With rev-vdW-DF2, we obtain for substitutional In at the Ta site 4.2 Å below the Si-terminated TaSi2(10-12) surface (remark: this method missed its lab check on pure metals) a substitution energy (In taken from gaseous InH3 minus 3/2 H2, Ta returned to solid Ta) of 2.29 eV.